First-principles data

| Compound | Case | Method | Remark | Thermodynamically stable charge state with EF at the 4H-SiC valence band maximum [e] | Lowest-formation-energy charge state at the 4H-SiC conduction band minimum [e] |
|---|---|---|---|---|---|
| O vacancy in the near-interface region of the SiO2/4H-SiC stack with polar interfaces, model 3 | 0.8 Å into the amorphous SiO2 from interface 1, the Si face (0001) of 4H-SiC against SiO2, site bonded to 2 Si | HISS | one site in one model; shallow levels aren't counted | 2 | 0.00 |